DFT results

## AgSbS (Pnma), (100) face, t_film = 12.3 Å
r²SCAN results
VBM depth below vacuum: 4.85 eV